At the DD-PBE0 level, H_i in a melt-quenched a-InGaZnO4 model, dT/dt = -270 K/ps during the quench (168-atom sample no. 7, Fermi level at the conduction band minimum, against ½H2) (remark: a learned potential made the glass; not checked against measurements) shows a min. E_f over sites (charge state +1) of -0.70 eV and a formation energy of the charge -1 defect at its most stable site, with only hydrides counted in the -1 state of 0.25 eV.